Computed values

compound & space group & case & functional & remark & result \\
\hline
β-Si₃N₄(0001) surface with 6.0 NH₂/nm² and 6.0 NH/nm² & - & reaction N-H* + Cu(dmap)2 → N-Cu(dmap)* + Hdmap (first ligand exchange; dmap = 1-dimethylamino-2-propoxo), 1.50 nm² supercell & transition-state theory on HSE06-D3(BJ)//r2SCAN+rVV10 with a ωB97M-V cluster correction & r2SCAN+rVV10 missed its lab check on barriers; the products lie above the transition state & log10(k/s⁻¹) from the adsorbed state at 100 °C 1.0; log10(k/s⁻¹) from the adsorbed state at 200 °C 3.5; log10(k/s⁻¹) from the adsorbed state at 300 °C 5.1; log10(k/s⁻¹) from the adsorbed state at 400 °C 6.2 \\
Si–Si bond scission by HF₂⁻ in water for the silicon model cluster SiH(SiH₃)₂–SiH₃ & - & no further explicit solvent waters, etchant at 1 M, direct pathway, no adduct & B3LYP-D4/C-PCM & this method missed its lab check; B3LYP-D4 and ωB97M-V disagree, so the saddle may be misplaced; a lower path may exist; with so few waters the barrier may be far off & free-energy increase ΔG at 25 °C between the two states identified by ωB97M-V as setting the barrier 114.4 kJ/mol \\
amorphous oxide of Ga and Zn in the atomic ratio 1:1 & - & mean spectrum of 8 random O atoms, pristine structure from quench run 5, 1 eV line broadening, absolute energy scale set by the measured peak of ZnO & LAK with a full core hole on r2SCAN geometries & such values missed their lab check; a learned potential made the glass & O K-edge onset energy (σ = 0.25 Mb) 532.39 eV; center of gravity of the O K-edge absorption from 528 to 548 eV 538.72 eV; photon energy at the only peak of the oxygen K-edge X-ray absorption spectrum 535.3 eV \\
the gas-phase protolysis MoO2F2 + H2O2 → MoO2(OOH)F + HF & - & - & CCSD(T)//ωB97X-D3(BJ) & the same calculation in ωB97M-V missed its lab check on transition metals' reaction enthalpies & enthalpy of reaction at 298 K 1.8 kJ/mol \\
ZnO (zinc monoxide) & - & (Cu_Zn–Vac_O) defect complex, net magnetization 0 μB (q = +1), 1 μB (q = 0) & DFT-r2SCAN & one charge is never the lowest (negative U); one vibration describes it poorly; from an extrapolated curve; such values missed their lab check & Huang–Rhys factor S for relaxation in charge state 0 from the geometry of charge state +1 70 \\
ordered In₀.₂₅Al₀.₇₅As & P4̄3m & Arᵢ, ordered compound, μ_i set to the pure elements & DFT-HSE06 & a lower state may be missing; not checked against measurements & ΔH_f (E_F = E_VBM + E_g/2) 4.35 eV; q minimizing the formation energy E_f(q) at E_F = E_g/2 above the VBM 0.00 e; formation energy at the VBM for charge state +2 3.79 eV; formation energy at the VBM for charge state 0 4.35 eV \\
adsorbate-free Pt(111) surface & - & ordered monolayer of the phosphonic acid C6H7O3P (R-PO(OH)2 → RPO3H* + ½ H2, R = phenyl), 3.75 molecules/nm², 1 per cell & r2SCAN+rVV10 on rev-vdW-DF2 geometries & not checked against measurements & monolayer formation energy per molecule from the uncoated substrate and the vapor (negative values favorable) -1.37 eV; work function Φ of the uncoated substrate 5.85 eV \\
Al (aluminium) & Fm3̄m & N adatom on the (111) surface, unreconstructed stepped (332) slab, type-B close-packed step edge with a triangular microfacet, terraces 13.1 Å across, 8.5 Å of step per N atom & RPBE on rescaled PBEsol geometries & the same calculation in r2SCAN+rVV10 missed its lab check & step binding energy (most stable step site vs. most stable terrace site, positive if the step is favored) 0.09 eV; change in step line energy upon N segregation from the terrace to the step edge -10 meV/Å; log10 enrichment factor of the preferred step site over the preferred terrace site from dilute-limit Boltzmann statistics at 25 °C 1.5; log10 enrichment factor of the preferred step site over the preferred terrace site from dilute-limit Boltzmann statistics at 200 °C 0.9; log10 enrichment factor of the preferred step site over the preferred terrace site from dilute-limit Boltzmann statistics at 400 °C 0.7 \\